Calculated properties

r²SCAN predicts that YAgSn₂S₄ (#10) (+1% [001] uniaxial strain) (remark: without LO-TO splitting) has a top optical phonon of 280 cm-1.